Calculated properties

4H-SiC / PET-OMat-S (machine-learned potential) / total energy with respect to the R3m structure: 0.98 meV/atom